Calculated properties

## ScGa3O6 (Cm), +1% biaxial strain in the (001) plane
PBEsol results
average electron effective mass: 0.29 m0

## tungsten ditelluride, ultrathin sheet, +0.75% biaxial strain in its plane
PBE results
average electron effective mass: 0.30 m0

## ordered W0.5Mo0.5SSe (Pm), +1.5% biaxial strain in the (001) plane
GFN1-xTB (tight binding) results
average electron effective mass: 0.97 m0

## ordered In0.5Ga1.5O3 (Cm)
PBEsol results
average electron effective mass: 0.21 m0